{"formula": "Ba8NiAu2Zn", "sg": "P2/m", "xc": "r2SCAN", "magnitude of e²qQ/h at the Au site [MHz]": 28.6, "highest NQR transition frequency for Au [MHz]": 14.9, "EFG asymmetry parameter η at the Zn site": 0.67}
{"formula": "AuPdZr₂", "sg": "No. 26", "xc": "r2SCAN", "magnitude of e²qQ/h at the Au site [MHz]": 343, "highest NQR transition frequency for Au [MHz]": 172}
{"formula": "Al₂MnSe₂S₂", "sg": "No. 5", "xc": "r2SCAN", "rms vibrational amplitude of manganese along a single axis at T = 298 K [Å]": 0.116, "rms vibrational amplitude of aluminum along a single axis at T = 298 K [Å]": 0.101, "rms vibrational amplitude of selenium along a single axis at T = 298 K [Å]": 0.105, "rms vibrational amplitude of sulfur along a single axis at T = 298 K [Å]": 0.105}
{"formula": "Sn₃Ba₄O₁₀", "sg": "No. 139", "case": "Sn self-interstitial, under the most favorable growth conditions for the defect", "xc": "r2SCAN with HSE06 band edges", "remark": "further charges may be stable", "formation energy E_f of the defect with charge +4 for a Fermi level at the top of the valence band [eV]": -4.37, "formation energy E_f of the defect with charge +2 for a Fermi level at the top of the valence band [eV]": -0.47}
{"formula": "Zn₂HfSc", "sg": "No. 123", "xc": "r2SCAN", "density of states at the Fermi level with spin-orbit coupling [per eV per atom]": 0.62, "binding energy per atom relative to free atoms (SOC included) [eV atom⁻¹]": 3.56}
{"formula": "BaGaF5", "sg": "P212121", "case": "S on F's site, site 4a at 0.02 0.86 0.0", "xc": "r2SCAN with HSE06 band edges", "remark": "further charges may be stable", "ZPL (e⁻ capture at q = 0) [eV]": 4.28, "lattice relaxation energy for electron capture by the 0 charge state [eV]": 1.50, "average vibrational quantum for electron capture by a centre of charge 0 [meV]": 44, "Huang–Rhys factor (lower bound) for electron capture in the 0 charge state": 33.7, "classical energy barrier to non-radiative electron capture by the defect in charge state 0 [eV]": 1.30, "photoluminescence peak energy for radiative recombination of a conduction-band electron with the defect in charge state 0 [eV]": 2.79}
{"formula": "ZnAuNb₃", "sg": "No. 198", "xc": "r2SCAN", "main component V_zz of the EFG tensor at Au [×10²¹ V/m²]": -12.5, "EFG asymmetry parameter η at the Au site": 0.00}
{"formula": "AlNi₁₂Co₃", "sg": "No. 123", "xc": "r2SCAN + SOC", "magnetocrystalline anisotropy constant [MJ/m³]": 0.44, "magnetic anisotropy ΔE [meV per magnetic atom]": 0.034, "μ₀H_a [T]": 1.2, "dimensionless magnetic hardness (κ)": 0.80, "theoretical limit of the magnetic energy product (BH)_max [kJ/m³]": 174}
{"formula": "α-quartz GeO₂", "xc": "r2SCAN", "u_rms,∥c(Ge, 298 K) [Å]": 0.077, "u_rms of Ge perpendicular to c at 298 K [Å]": 0.082, "u_rms,∥c(O, 298 K) [Å]": 0.102, "u_rms of O perpendicular to c at 298 K [Å]": 0.109}
{"formula": "CoNi₂Se₄", "sg": "No. 8", "xc": "r2SCAN + SOC", "magnetocrystalline anisotropy constant [MJ/m³]": 0.78, "magnetic anisotropy ΔE [meV per magnetic atom]": 0.29}
{"formula": "AgAu2PS4", "sg": "I222", "case": "197Au Mössbauer spectrum", "xc": "r2SCAN+rVV10", "Au Mössbauer ΔE_Q [mm/s]": -4.68, "main component V_zz of the EFG tensor at Au [×10²¹ V/m²]": -43.4, "EFG asymmetry parameter η at the Au site": 0.30}
{"formula": "Ce3HfO7", "sg": "Cmcm", "xc": "r2SCAN+U", "4f orbital population per Ce atom (occupied states)": 1.0}